DFT results

| Compound | Symmetry | System | Method | Result |
|---|---|---|---|---|
| ordered Sc0.5In0.5N | Pm | - | PBEsol | calculated maximum gap around the Fermi energy 1.415 eV; calculated HOMO-LUMO energy gap ΔE_HL 1.415 eV |
| Hf2 S5 Se1 Ti1 | Cm | 2D sheet, thickness of 3 layers | HSE06+D3 | EA 5.27 eV |
| Ga3NAsSb | Cm | (010) surface, 5.7 Å film | r2SCAN | E_surf 0.56 J/m^2 |
| CaMnIn5 | P4/mmm | neutral In vacancy (11-fold site), 28-atom cell | r2SCAN | average displacement of first-nearest-neighbor atoms away from the defect site -0.046 Å; maximum host-atom displacement 0.110 Å |
| Os1 Pd4 Ru2 | C2/m | - | PBEsol | volume per atom 14.1 Å3/atom |
| Cs2PdS2 | Cmc21 | (100) surface, 3.7 Å film | PBEsol | E_surf 0.52 J/m^2 |
| CoPtCu4 | P-3m1 | (10-10) surface, 4.5 Å film | r2SCAN | calculated energy gap 0.00 eV |
| ordered Hg0.5Zn0.5O | I-42d | - | HSE06 | calculated maximum gap around the Fermi energy 0.282 eV; calculated HOMO-LUMO energy gap ΔE_HL 0.282 eV |
| Y2NiZn7 | P-4m2 | neutral Zn vacancy (site 4 of 5), 30-atom cell | r2SCAN+rVV10 | electronic density of states near the Fermi level (within about 0.4 eV) 0.556 states/eV per atom |
| Ni2 Pd1 Pt1 | P4/mmm | neutral Pd vacancy defect (VPd), 32-atom cell, chemical potentials of the pure elements | PBEsol | ΔE_f 1.71 eV |
| Fe1 Nb1 Ni2 | I4/mmm | (100) facet, 5.4 Å thick | PBEsol+SOC | electronic density of states near the Fermi level (within about 0.2 eV) 1.109 states/eV per atom; largest local magnetic moment (spin contribution) 2.790 μB; magnitude of the largest atomic orbital magnetic moment 0.086 μB |
| As1 In3 P2 | C2 | (100) facet, 6.3 Å thick | evGW0@r2SCAN | calculated energy gap 1.82 eV |